Computed values

When MgPd6Cu2 in P42/mnm is calculated with DFT-r2SCAN, the phonon-limited resistivity at 300 K along the best direction in r2SCAN is 8.83 μΩ cm, the ratio of the highest to the lowest resistivity by direction in r2SCAN is 1.05, the phonon-limited resistivity at 77 K by Ziman's formula in r2SCAN is 1.56 μΩ cm, the rise of the phonon-limited resistivity with temperature at 300 K in r2SCAN is 0.355 % per K, the Drude lifetime of the electrons at 300 K in r2SCAN is 25.7 fs and the plasma energy in r2SCAN is 4.58 eV.
We ran DFT-r2SCAN on Sc4AsSe3 in Pm-3m and found that its phonon-limited resistivity at 300 K along the best direction in r2SCAN is 30.46 μΩ cm, its ratio of the highest to the lowest resistivity by direction in r2SCAN is 1.00, its phonon-limited resistivity at 77 K by Ziman's formula in r2SCAN is 4.77 μΩ cm, its rise of the phonon-limited resistivity with temperature at 300 K in r2SCAN is 0.360 % per K, its Drude lifetime of the electrons at 300 K in r2SCAN is 6.1 fs and its plasma energy in r2SCAN is 5.14 eV.
We ran DFT-r2SCAN on YHf4N4 in I4/m and found that its phonon-limited resistivity at 300 K along the best direction in r2SCAN is 23.19 μΩ cm, its ratio of the highest to the lowest resistivity by direction in r2SCAN is 1.23, its phonon-limited resistivity at 77 K by Ziman's formula in r2SCAN is 2.94 μΩ cm, its rise of the phonon-limited resistivity with temperature at 300 K in r2SCAN is 0.432 % per K, its Drude lifetime of the electrons at 300 K in r2SCAN is 10.1 fs and its plasma energy in r2SCAN is 4.28 eV.
When Ca3Pr3Si4 in Amm2 is calculated with DFT-r2SCAN, the phonon-limited resistivity at 300 K along the best direction in r2SCAN is 79.67 μΩ cm.
We ran DFT-r2SCAN on H-phase Ti2AlN and found that its phonon-limited resistivity at 300 K along the best direction in r2SCAN is 15.90 μΩ cm.
We ran DFT-r2SCAN on BaPd5Ge3 in Cmcm and found that its phonon-limited resistivity at 300 K along the best direction in r2SCAN is 34.71 μΩ cm.
When La3Mg7Tl4 in Immm is calculated with DFT-r2SCAN, the phonon-limited resistivity at 300 K along the best direction in r2SCAN is 44.52 μΩ cm, the ratio of the highest to the lowest resistivity by direction in r2SCAN is 2.93, the phonon-limited resistivity at 77 K by Ziman's formula in r2SCAN is 12.82 μΩ cm, the rise of the phonon-limited resistivity with temperature at 300 K is 0.345 % per K, the Drude lifetime of the electrons at 300 K in r2SCAN is 10.3 fs and the plasma energy in r2SCAN is 2.81 eV.
When AgCd5 in Cm is calculated with DFT-r2SCAN, the phonon-limited resistivity at 300 K along the best direction in r2SCAN is 5.63 μΩ cm, the ratio of the highest to the lowest resistivity by direction in r2SCAN is 1.08, the phonon-limited resistivity at 77 K by Ziman's formula in r2SCAN is 1.30 μΩ cm, the rise of the phonon-limited resistivity with temperature at 300 K in r2SCAN is 0.341 % per K, the Drude lifetime of the electrons at 300 K in r2SCAN is 15.0 fs and the plasma energy in r2SCAN is 7.41 eV.
We ran DFT-r2SCAN on Ho3Ni6Ga2 in Im-3m and found that its phonon-limited resistivity at 300 K along the best direction in r2SCAN is 101.88 μΩ cm.
We ran DFT-r2SCAN on Nb2Te2Se in C2/m and found that its phonon-limited resistivity at 300 K along the best direction in r2SCAN is 121.81 μΩ cm.
When Sr7Bi3O2 in I4/mmm is calculated with DFT-r2SCAN, the phonon-limited resistivity at 300 K along the best direction in r2SCAN is 75.60 μΩ cm.
When Li3PdH2 in P-3m1 is calculated with DFT-r2SCAN, the phonon-limited resistivity at 300 K along the best direction in r2SCAN is 4.35 μΩ cm.